Compound & System & Functional & Remark & ΔE$_{ads}$ of the pre-reaction complex (negative when bound) [eV] & Energy of reaction ΔE$_{r}$ (reactants and products both separated) [eV] & net energy change for adsorption plus surface reaction, starting from separated reactants and excluding product desorption [eV] & Desorption energy of the gas-phase product [eV] \\
\hline
OH-terminated α-cristobalite SiO$_{2}$(101) with 4.9 OH nm⁻² as single silanols & reaction O-GeH3* + NH3 → O-GeH2(NH2)* + H2 (co-reactant's ligand exchange; following O-H* + Ge2H6 → O-GeH3* + GeH4; the grafted Ge is bonded to one O of the surface; GeH3 = germyl), 1.63 nm² cell & rev-vdW-DF2//r²SCAN+rVV10 & not checked against measurements & -0.70 & -0.38 & -0.44 & 0.06 \\